Simulation summary

Crystal, Symmetry, Functional, Result, experiment
Ca2ScNbO6, R3, "r2SCAN, harmonic", "minimum optical phonon frequency at q = 0 (r2SCAN, imaginary given as negative) 161 1/cm; maximum Γ-point phonon frequency ω_max (r²SCAN, no non-analytic term correction) 800 1/cm; lowest r2SCAN vibrational frequency among modes that double the unit cell (negative for an imaginary mode) 96 1/cm; max. imag. phonon freq. (r2SCAN, listed as negative, 0 if none) 0 1/cm; r²SCAN maximum phonon frequency ω_max 802 1/cm; centre of gravity of the r²SCAN vibrational density of states 341 1/cm", -
rhombohedral Bi₂GeTe₄, No. 160, rev-vdW-DF2, density 7.27 g/cm3, "Bi2GeTe4 (trigonal, R-3m): density 7.512 g/cm³ (X-ray density)"
SrC6H, R3m, r2SCAN+rVV10, formation energy -0.18 eV atom⁻¹, -
tetragonal ClCoF₃K, No. 100, r2SCAN+rVV10, formation energy -2.21 eV atom⁻¹, -
NaNb2PTe2, P-3m1, GGA-PBE, density 5.94 g/cm3; signed distance to the hull of all other phases (positive above) 104 meV atom⁻¹; cohesive energy E_c 4.57 eV atom⁻¹; DOS at the Fermi level 0.34 per eV per atom, -
tetragonal Ac₂In₄PdTl₄, No. 123, anisotropic Eliashberg theory in PBEsol, T_c obtained by solving the anisotropic Eliashberg equations 0.5 K, -
tetragonal lead bismuth niobate, -, HSE, calculated E_g (direct) 3.53 eV, -
orthorhombic CuO₂Sr, -, "r2SCAN, from the optical spectrum", plasma frequency ω_p of the free electrons 3.17 eV, -
monoclinic antimony(III) iodide, No. 12, r2SCAN+rVV10, magnetization M 0.00 μ_B/atom, -
monoclinic Be₄Cl₅H₃, No. 3, r²SCAN, volume per atom 16.8 Å^3/atom, -
Y2PdAl, Fm-3m, GGA-PBEsol, magnetization M 0.00 μ_B/atom, -
monoclinic Cl₄LiSc, No. 10, r2SCAN+rVV10, calculated E_P at the smallest direct gap 0.07 eV, -
K2Sn2Si2O7, P-3m1, the Bethe-Salpeter equation (on r2SCAN's bands), "BSE-calculated electron–hole binding energy of the lowest-lying spin-singlet exciton 0.875 eV; energy offset ΔE of the lowest optically bright exciton from the lowest singlet state 0.000 meV; energy difference ΔE between the first non-dark singlet state and the lowest singlet state 0.000 meV; first bright exciton's total oscillator strength 8.22 per nm³; oscillator strength f of the lowest-energy bright exciton, maximized over light polarization 12.3 per nm³; singlet–triplet energy gap ΔE_ST 617.9 meV", -
rhombohedral HN₂Ti₃, No. 160, r²SCAN, calculated band gap 0.00 eV, -
SrPr2Pt3, Cmcm, r2SCAN+rVV10, volume per atom 24.7 Å^3/atom, -
Tl2La2SnTe5, Cm, HSE, calculated E_g (direct) 1.63 eV, -